According to PBEsol on HSE06 geometries, As on Si's site next to F on O's site in α-quartz SiO2 in P3221 (charge +1, spin 1/2, about C1 symmetry, nucleus: O with 2 Si at 1.64 Å, 2.59 Å from the atom with the most spin) (remark: this charge is never the stable one; the sign means little, as η is near 1) has a quadrupole coupling eQVzz/h of ¹⁷O of -4.34 MHz.
At the r²SCAN on HSE06 geometries level, Co on Hf's site in monoclinic HfO2 in P21/c (charge +2, spin 3/2, about C1 symmetry, nucleus: O with 3 Hf at 2.06 to 2.12 Å, 5.2 Å from the atom with the most spin) (remark: a lower, rearranged state exists; the ground state is unsure) shows a quadrupole coupling eQVzz/h of ¹⁷O of -0.98 MHz and a net spin on the atom (in its Voronoi cell) of 0.107 electrons.
At the r²SCAN on HSE06 geometries level, the Va_O-Va_O associate in hexagonal La2O3 (charge +1, spin 1/2, on the O site with 6 La at a mean 2.73 Å and the O site with 4 La at a mean 2.39 Å, about Cs symmetry, nucleus: O with 6 La at 2.55 to 2.80 Å, 6.18 Å from the atom with the most spin, mean of 2 alike) shows a quadrupole coupling eQVzz/h of ¹⁷O of 0.36 MHz and a net spin on the atom (in its Voronoi cell) of 0.006 electrons.
At the PBEsol on HSE06 geometries level, Al_Ti in rutile O2Ti (charge +1, spin 1, about Cs symmetry, nucleus: O with 2 Ti at 1.90 to 2.01 Å and 1 Al at 1.91 Å, 2.68 Å from the atom with the most spin) (remark: the sign means little, as η is near 1) shows a quadrupole coupling eQVzz/h of ¹⁷O of -1.52 MHz.
According to r²SCAN on HSE06 geometries, the O_i-O_i associate in alpha-Al2O3 in R-3c (charge -1, spin 1/2, about C1 symmetry, nucleus: O with 4 Al at 1.83 to 1.99 Å, 2.29 Å from the atom with the most spin) (remark: this charge is never the stable one) has a quadrupole coupling eQVzz/h of ¹⁷O of 2.41 MHz and a net spin on the atom (in its Voronoi cell) of 0.018 electrons.
According to r²SCAN on HSE06 geometries, O_i in GaInO4Zn in P2/m (Ga and Zn ordered in rows, charge -1, spin 1/2, about Cs symmetry, nucleus: O with 1 Ga at 1.82 Å, 1 O at 2.08 Å, 2 Zn at 2.15 to 2.17 Å and 1 In at 2.31 Å, 2.08 Å from the atom with the most spin) (remark: this charge is never the stable one; the state is in doubt) has a quadrupole coupling eQVzz/h of ¹⁷O of -5.36 MHz and a net spin on the atom (in its Voronoi cell) of 0.435 electrons.
According to r²SCAN on HSE06 geometries, N_O in zircon-type HfO4Si (charge +3, spin 1, about C1 symmetry, nucleus: O with 1 Si at 1.63 Å and 2 Hf at 2.10 to 2.26 Å, 2.88 Å from the atom with the most spin) (remark: this charge is never the stable one; a lower, rearranged state exists) has a quadrupole coupling eQVzz/h of ¹⁷O of -2.65 MHz and a net spin on the atom (in its Voronoi cell) of 0.011 electrons.
According to r²SCAN on HSE06 geometries, N_O in beta-Ga2O3 (charge 0, spin 1/2, on the O site with 3 Ga at a mean 1.87 Å, about Cs symmetry, nucleus: O with 3 Ga at 1.84 to 1.95 Å, 2.99 Å from the atom with the most spin, mean of 2 alike) has a quadrupole coupling eQVzz/h of ¹⁷O of 5.07 MHz and a net spin on the atom (in its Voronoi cell) of 0.011 electrons.
At the r²SCAN on HSE06 geometries level, Cu_Zr in monoclinic O2Zr in P2_1/c (charge +2, spin 3/2, about C1 symmetry, nucleus: O with 2 Zr at 2.08 to 2.11 Å and 1 O at 2.28 Å, 2.73 Å from the atom with the most spin) (remark: a lower, rearranged state exists; the ground state is unsure) shows a quadrupole coupling eQVzz/h of ¹⁷O of -10.9 MHz and a net spin on the atom (in its Voronoi cell) of 0.689 electrons.
According to r²SCAN on HSE06 geometries, N_O in HfO4Zr in Pc (polar orthorhombic phase, Hf and Zr in alternate (001) planes, charge 0, spin 1/2, on the O site with 2 Hf and 1 Zr at a mean 2.11 Å, about C1 symmetry, nucleus: O with 2 Hf at 2.13 to 2.26 Å and 2 Zr at 2.13 to 2.28 Å, 2.84 Å from the atom with the most spin) (remark: this charge is never the stable one) has a quadrupole coupling eQVzz/h of ¹⁷O of -1.22 MHz and a net spin on the atom (in its Voronoi cell) of 0.025 electrons.
At the r²SCAN on HSE06 geometries level, Mg_Ti in tetragonal O3SrTi in I4/mcm (charge -1, spin 1/2, about C1 symmetry, nucleus: O with 2 Ti at 1.98 to 2.11 Å and 3 Sr at 2.68 to 2.79 Å, 2.38 Å from the atom with the most spin) (remark: this charge is never the stable one; some of the distortion may be the host's own) shows a quadrupole coupling eQVzz/h of ¹⁷O of -6.50 MHz and a net spin on the atom (in its Voronoi cell) of 0.399 electrons.
At the r²SCAN on HSE06 geometries level, P_O in wurtzite OZn (charge 0, spin 1/2, about C1 symmetry, nucleus: O with 4 Zn at 1.96 to 1.99 Å, 3.29 Å from the atom with the most spin) shows a quadrupole coupling eQVzz/h of ¹⁷O of -0.57 MHz and a net spin on the atom (in its Voronoi cell) of 0.034 electrons.